First-principles data

η-Sn4Au (Ccce), uniaxial strain ε = +1.6% along [001] by MACE-MPA-0 (machine-learned potential) => lowest zone-centre optic mode frequency (negative when imaginary) 13.54 cm^-1
W4V2CN5 (P3m1), on the lattice of Nb4V2CN5 by PBEsol+DMFT => theoretical band-gap energy 0.00 eV
ZnMgSeS (P1), ε_biax = +2.4% in the (001) plane, all other strains zero by B3LYP => theoretical band-gap energy 3.11 eV
Al3GaAs3Sb (P3m1) by MS2 => atomic volume 24.5 Å³ per atom
Ca2Y2AgAuTe6 (Amm2) by DD-r2SCANH => theoretical band-gap energy 1.51 eV
CuW (P-1) by HSE06 (remark: doubtful: it includes the strain energy of another functional's geometry) => formation enthalpy 0.51 eV/atom
AuSr2LiO4 (P4/mmm) by AFQMC => cohesive energy per atom 4.500 eV/atom
Pt3Cs2Se4 (Fmmm) by rev-vdW-DF2 => theoretical band-gap energy 1.12 eV
GaZn3AlSe6 (R3m), at the lattice parameters of ScZn3GaSe6 by HSE06+D3(BJ) => theoretical band-gap energy 0.32 eV
LaRbF4 (P4/mmm) by RS-DDH => theoretical band-gap energy 10.93 eV
Au9Pt2Ni (C2/m), +1.5% (001) biaxial strain by PET-OMat-S (machine-learned potential) (remark: without LO-TO splitting) => highest phonon wavenumber at q = 0 (without LO–TO splitting) 176 cm^-1
MgZr3 (P63/mmc) by PBEsol (remark: doubtful) => 300 K lattice-scattering resistivity in the basal plane 118.1 uOhm cm, phonon-limited electrical resistivity ρc at 300 K 100.7 uOhm cm, e-ph coupling constant 0.891, electronic mean free path ℓ at 300 K 1.476 nm
TiAu4Al3 (P4/mmm) by HSEsol => electronic density of states near the Fermi level (within about 0.2 eV) 0.228 states/eV per atom
GaTi2Hf (P4/mmm) by HSE06 => electronic density of states near the Fermi level (within about 0.2 eV) 0.629 states/eV per atom
Ga3InP3As (R3m) by HSE06 (remark: doubtful: it includes the strain energy of another functional's geometry) => formation enthalpy -0.42 eV/atom
Mg3Pt2ZnGa3 (P-62m) by HSE06 => atomic volume 16.4 Å³ per atom